{"formula": "Cd2GaBiO6", "sg": "No. 146", "xc": "vdW-DF2", "elastic constant C44 [GPa]": 41.44, "Poisson's ratio (Hill average)": 0.312, "longitudinal speed of sound in a polycrystal [km/s]": 4.856, "transverse speed of sound in a polycrystal [km/s]": 2.536, "elastic Debye temperature [K]": 353.2}
{"formula": "FeCo9Pt2", "sg": "No. 156", "xc": "EAM (force field)", "elastic constant C44 [GPa]": 61.37, "Poisson's ratio (Hill average)": 0.366, "longitudinal speed of sound in a polycrystal [km/s]": 4.776, "transverse speed of sound in a polycrystal [km/s]": 2.192, "elastic Debye temperature [K]": 324.0}
{"formula": "CaAuBi", "sg": "No. 194", "xc": "rev-vdW-DF2", "elastic constant C44 [GPa]": 14.52, "Poisson's ratio (Hill average)": 0.390, "longitudinal speed of sound in a polycrystal [km/s]": 2.633, "transverse speed of sound in a polycrystal [km/s]": 1.118, "elastic Debye temperature [K]": 124.3}
{"formula": "Nb3WFe2", "sg": "P4/mmm", "xc": "MACE-MPA-0 (machine-learned potential)", "elastic constant C44 [GPa]": 49.47, "Poisson's ratio (Hill average)": 0.357, "longitudinal speed of sound in a polycrystal [km/s]": 5.408, "transverse speed of sound in a polycrystal [km/s]": 2.552, "elastic Debye temperature [K]": 342.8}
{"formula": "TiNi7", "sg": "No. 187", "case": "in the unit cell of VNi7", "xc": "PBEsol", "elastic constant C44 [GPa]": 74.95, "largest spin moment on one atom [μB]": 0.302, "Poisson's ratio (Hill average)": 0.339, "longitudinal speed of sound in a polycrystal [km/s]": 6.393, "transverse speed of sound in a polycrystal [km/s]": 3.155, "elastic Debye temperature [K]": 480.9}
{"formula": "ScAuIn5", "sg": "No. 123", "xc": "PET-OMAD-S (machine-learned potential)", "elastic constant C44 [GPa]": 10.50, "Poisson's ratio (Hill average)": 0.411, "longitudinal speed of sound in a polycrystal [km/s]": 3.105, "transverse speed of sound in a polycrystal [km/s]": 1.204, "elastic Debye temperature [K]": 143.3}
{"formula": "NaHgF3", "sg": "No. 161", "xc": "PET-MAD-S 1.6 (machine-learned potential)", "elastic constant C44 [GPa]": 15.02, "Poisson's ratio (Hill average)": 0.357, "longitudinal speed of sound in a polycrystal [km/s]": 3.052, "transverse speed of sound in a polycrystal [km/s]": 1.441, "elastic Debye temperature [K]": 197.4}
{"formula": "LaCuF6", "sg": "No. 148", "xc": "SevenNet-l3i5 (machine-learned potential)", "remark": "doubtful: it relaxed to a cell whose proportions differ from the given one's by over 8%", "elastic constant C44 [GPa]": 27.23, "Poisson's ratio (Hill average)": -0.027, "longitudinal speed of sound in a polycrystal [km/s]": 2.981, "transverse speed of sound in a polycrystal [km/s]": 2.135, "elastic Debye temperature [K]": 263.5}